{"compound": "Rb₃AuI₂", "space_group": "I4/mmm", "method": "MS1", "remark": "doubtful", "hole effective mass mh* harmonically averaged over directions [m_e]": 2.280}
{"compound": "ErIrSi₃", "space_group": "I4mm", "method": "HSE12s", "atomic volume [Å^3/atom]": 17.0}
{"compound": "Ba3HfTi2P6", "space_group": "C2/m", "method": "LDA", "remark": "doubtful: it includes the strain energy of another functional's geometry", "formation energy per atom [eV atom⁻¹]": -1.03}
{"compound": "Cu₃Al", "space_group": "Imm2", "system": "on the lattice of Ag3Al", "method": "PBEsol", "mean NN distance [Å]": 2.789, "⟨d⟩ from the Cu site to its 12 NNs [Å]": 2.845}
{"compound": "BaCaS₄", "space_group": "P2/c", "method": "MACE-MPA-0 (machine-learned potential)", "formation energy per atom [eV atom⁻¹]": -1.33}
{"compound": "Ga₃Al₃P₅As", "space_group": "P3m1", "method": "WC", "electron band mass [m_e]": 0.30}
{"compound": "KBa₂AgBr₆", "space_group": "R3", "method": "r²SCAN+SOC", "formation energy per atom [eV atom⁻¹]": -2.05}
{"compound": "Ba₄In₂AlGaO₁₀", "space_group": "Imm2", "method": "DSH", "theoretical E_gap [eV]": 4.47}
{"compound": "zinc-blende BP", "space_group": "F4̄3m", "observed": "electronic permittivity = 8.6 (zincblende), refractive index = 3.25 (at 589 nm)", "method": "PBEsol", "relative permittivity εr (electronic contribution, averaged over directions)": 9.336, "n∞ (orientational average)": 3.055, "birefringence (ne − no)": 0.000}
{"compound": "Zn4SnSe5", "space_group": "I4/mmm", "system": "on the lattice of Cd4SnSe5", "method": "MACE-MPA-0 (machine-learned potential)", "lowest optical-branch frequency at the BZ center (negative for an imaginary mode) [cm^-1]": -116.3}
{"compound": "ZrTi2CuO", "space_group": "I4/mcm", "system": "on the lattice of ZrTi2PdO", "method": "PBEsol", "bulk resistivity at room temperature [μΩ-cm]": 75.2}
{"compound": "V₂Ag₅Au₃", "space_group": "Amm2", "method": "PBEsol", "remark": "doubtful", "atomic volume [Å^3/atom]": 16.1}
{"compound": "LaRhSi", "space_group": "P4/nmm", "system": "on the lattice of CaRhSi", "method": "PBEsol", "remark": "without LO-TO splitting", "highest phonon wavenumber at q = 0 (without LO–TO splitting) [cm^-1]": 352}
{"compound": "K₂CdHgSb₂", "space_group": "P6̄m2", "method": "PBEsol", "elastic constant C44 [GPa]": 9.83, "Poisson's ratio (Hill)": 0.241, "polycrystalline longitudinal sound velocity [km/s]": 2.894, "S-wave velocity of the polycrystalline material [km/s]": 1.692, "Debye temperature from elastic constants [K]": 172.7}
{"compound": "HgMg₃TeSe₃", "space_group": "R3m", "method": "LDA", "remark": "doubtful: it includes the strain energy of another functional's geometry", "mixing energy relative to HgMg₃Se₄ and HgMg₃Te₄ in the P4̄3m structure [meV per atom]": 11.96}
{"compound": "Cs₂MgH₄", "space_group": "I4/mmm", "method": "r2SCAN", "lowest optical-branch frequency at the BZ center (negative for an imaginary mode) [cm^-1]": 61.81}
{"compound": "W₇Ir", "space_group": "Pm3̄", "method": "OFR2", "remark": "doubtful", "average DOS within approximately ±0.2 eV of the Fermi level [states/eV per atom]": 0.639}
{"compound": "Cd3Sn3S4Se2", "space_group": "P3m1", "method": "PBEsol", "atomic volume [Å^3/atom]": 22.5}
{"compound": "KNaCu₂TeSe", "space_group": "C2/m", "method": "PET-OMAD-S+D3(BJ) (machine-learned potential)", "incompressibility [GPa]": 43}
{"compound": "CuSiAsS", "space_group": "R3m", "method": "PET-OMAD-S (machine-learned potential)", "elastic constant C44 [GPa]": 30.90, "Poisson's ratio (Hill)": 0.301, "polycrystalline longitudinal sound velocity [km/s]": 5.487, "S-wave velocity of the polycrystalline material [km/s]": 2.927, "Debye temperature from elastic constants [K]": 366.6}
{"compound": "Ba₂ScRuO₆", "space_group": "Fm3̄m", "method": "HSE06", "remark": "not the ground state", "atomic volume [Å^3/atom]": 13.3}
{"compound": "Ta₂PtPd", "space_group": "Cmmm", "system": "+1.5% biaxial strain in the (001) plane", "method": "r2SCAN", "a [Å]": 5.698, "lattice constant b [Å]": 8.318, "lattice parameter c [Å]": 2.774, "density [g cm⁻³]": 16.76, "mean NN distance [Å]": 2.774, "shortest Pt nearest-neighbour distance [Å]": 2.774}
{"compound": "CoSc₂", "space_group": "I4/mcm", "method": "HSE06", "lowest optical-branch frequency at the BZ center (negative for an imaginary mode) [cm^-1]": 124.1}
{"compound": "Ni3Sb", "space_group": "Pm-3m", "method": "PBEsol", "lowest optical-branch frequency at the BZ center (negative for an imaginary mode) [cm^-1]": 149.8}
{"compound": "SrAg₂Ga", "space_group": "R3̄m", "method": "PBEsol", "atomic volume [Å^3/atom]": 23.7}
{"compound": "Al₃PSb₂", "space_group": "I4̄m2", "system": "+1% biaxial strain in the (110) plane, other dimensions held", "method": "LMBJ", "theoretical smallest valence-to-conduction band gap at the same k-point [eV]": 1.396}
{"compound": "Na3Bi2SbTe6", "space_group": "C2/m", "method": "AM05", "theoretical E_gap [eV]": 0.87}
{"compound": "SrCaRh₄Sn₄", "space_group": "Cmmm", "method": "r2SCAN", "remark": "without LO-TO splitting", "highest phonon wavenumber at q = 0 (without LO–TO splitting) [cm^-1]": 228}
{"compound": "CaSnSSe", "space_group": "Pmm2", "method": "TASK", "theoretical E_gap [eV]": 0.20}
{"compound": "Au₂InSnSb₂", "space_group": "R3m", "method": "OFR2", "remark": "doubtful: it relaxed to a cell whose proportions differ from the given one's by over 8%", "formation energy per atom [eV atom⁻¹]": -0.05}
{"compound": "La₂Sc₃In₂N₇", "space_group": "R3m", "method": "mTASK", "theoretical smallest valence-to-conduction band gap at the same k-point [eV]": 1.710}
{"compound": "FeB", "space_group": "Cmcm", "method": "BEEF-vdW", "remark": "without LO-TO splitting", "highest phonon wavenumber at q = 0 (without LO–TO splitting) [cm^-1]": 778}